PrMo6Se8 (R-3) | r2SCAN (remark: 4f moments left out) | magnetic moment 0.00 μB per atom